Simulation summary

DFT (r2SCAN) run on YNi₃Zn₉ (C2/m) finished: atomic volume = 14 Å³ per atom
DFT-PBEsol run on Cu₂Be₃B (R-3m) finished: atomic volume = 8 Å³ per atom
DFT (r2SCAN) run on Gd₄NiSi₃O₁₃ (P6₃) finished: atomic volume = 12 Å³ per atom
r2SCAN+rVV10 run on Ba₁₂Ga₃AlTe₂O₂₄ (Amm2) finished: atomic volume = 15 Å³ per atom